Compound  Space group  Method  Remark  Bulk ballistic conductance per unit area along [0001] at 300 K [×10¹⁵ S/m²]
Al3Ir  P6_3/mmc  RPBE on rescaled r2SCAN geometries  not checked against measurements  0.377